## Co3FeS8 (R-3)
DFT (r2SCAN) results
energy of formation: -0.5 eV per atom

## CsCuPuCl6 (C2)
r2SCAN+rVV10 results
energy of formation: -1.9 eV per atom

## CsBaNbS4 (#11)
r2SCAN+rVV10 results
energy of formation: -1.7 eV per atom

## La3RhPt (#11)
DFT (r2SCAN) results
energy of formation: -0.8 eV per atom